First-principles data

Crystal & Symmetry & Theory & Cation-site H2O adsorption energy [eV] & Cation-site NH3 adsorption energy [eV] & ΔΔE_ads(H2O − NH3) at a metal/metalloid ion site [eV] \\
\hline
V5O12(001) slab & P-1 & r²SCAN+U & -0.53 & -0.69 & 0.16 \\